DFT results

At the DFT-HSE06 level, tetragonal Ba-Zn-In compound BaZnIn3 in I4mm shows a near-Fermi-level density of states (DOS, window half-width ≈ 0.2 eV) of 0.287 states/eV per atom.
According to SCAN, YAuC2 in Amm2 has a near-Fermi-level density of states (DOS, window half-width ≈ 0.2 eV) of 0.217 states/eV per atom and a mean Fermi speed of 5.148 10⁵ m/s.